Computed values

With r2SCAN meta-GGA, we obtain for PrPd3Be2 (space group C2/m) (remark: 4f moments left out) a net moment of 0.00 μB per atom.
Calculations on Sn3O2Br2 (space group Cmcm) with r2SCAN+rVV10 yield a net moment of 0.00 μB per atom.
Calculations on Ni (space group P63/mmc) with r2SCAN meta-GGA yield a net moment of 0.73 μB per atom. In the lab, Ni (fcc, Fm-3m) shows a saturation moment per atom of 0.606 μB (0 K).
Calculations on CsTa13GaBi4 (space group P2/m) with r2SCAN meta-GGA yield a net moment of 0.00 μB per atom.
With HSE06+D3, we obtain for B3As2P (space group Imm2) a net moment of 0.00 μB per atom.
Calculations on CaRhO3 (space group I4/m) with r2SCAN meta-GGA (remark: the magnetic order is undecided) yield a net moment of 0.19 μB per atom.
With DFT (PBEsol), we obtain for Al2MoO6 (space group P42/mnm) a net moment of 0.00 μB per atom.
Calculations on ilmenite-type ZnTiO3 (space group R-3) with r2SCAN meta-GGA yield a net moment of 0.00 μB per atom.
Calculations on GeSiSe3 (space group C2/m) with r2SCAN+D4 yield a net moment of 0.00 μB per atom.
With revTPSS, we obtain for Na2Ta7Nb2C9 (space group I4/mmm) a net moment of 0.00 μB per atom.
Calculations on Y4Mg3Si2 (space group P2/m) with r2SCAN meta-GGA (remark: the magnetic order is undecided) yield a net moment of 0.03 μB per atom.
Calculations on Ta48Ge15Sb (space group P1) with DFT (PBEsol) yield a net moment of 0.00 μB per atom.
With DFT (PBEsol), we obtain for BaPdCd (space group P4/nmm) a net moment of 0.00 μB per atom.
With r2SCAN meta-GGA, we obtain for Ir10Au22Be15 (space group I4/mmm) a net moment of 0.00 μB per atom.
With r2SCAN meta-GGA, we obtain for Tl2GeO3 (space group P21/c) a net moment of 0.00 μB per atom.
Calculations on HfMnRh2 (space group Fm-3m) with r2SCAN meta-GGA yield a net moment of 1.21 μB per atom.
With r2SCAN meta-GGA, we obtain for CsAuU2V2O12 (space group Pc) a net moment of 0.00 μB per atom.
Calculations on ZnBeSc(PO4)F4 (space group I-4m2) with r2SCAN meta-GGA yield a net moment of 0.00 μB per atom.
With r2SCAN meta-GGA, we obtain for CuBe2ScO4 (space group P-3m1) a net moment of 0.00 μB per atom.
Calculations on Cs3Pt2 (space group R-3) with r2SCAN+rVV10 yield a net moment of 0.00 μB per atom.
With r2SCAN meta-GGA, we obtain for Mg26ZnS27 (space group F-43m) a net moment of 0.00 μB per atom.
With r2SCAN meta-GGA, we obtain for Y2CoCuGa2 (space group Pmc21) a net moment of 0.00 μB per atom.
Calculations on Sc2S3 (space group C2/m) with r2SCAN meta-GGA yield a net moment of 0.00 μB per atom.
With r2SCAN meta-GGA, we obtain for AgCu5Pt6O12 (space group P2/m) a net moment of 0.00 μB per atom.
Calculations on Al2(B3O7)(OH) (space group Pnma) with r2SCAN meta-GGA yield a net moment of 0.00 μB per atom.
With r2SCAN meta-GGA, we obtain for Hg10Zn6MoO15(BO3) (space group P1) (remark: the magnetic order is undecided) a net moment of 0.03 μB per atom.
With r2SCAN meta-GGA, we obtain for Ca5Ge2Te2 (space group Cmce) a net moment of 0.00 μB per atom.
With r2SCAN meta-GGA, we obtain for LiAl2PN4 (space group Pmn21) a net moment of 0.00 μB per atom.
With revTPSS, we obtain for Y2ScNi (space group Pnma) a net moment of 0.00 μB per atom.
With r2SCAN meta-GGA, we obtain for Na2W4O13 (space group P-1) a net moment of 0.00 μB per atom.
With r2SCAN meta-GGA, we obtain for Ba8Sr8Ca7GdTaMo7O48 (space group P1) (remark: the magnetic order is undecided) a net moment of 0.09 μB per atom.
With r2SCAN+rVV10, we obtain for Sr2ZnIrO6 (space group I4/m) a net moment of 0.00 μB per atom.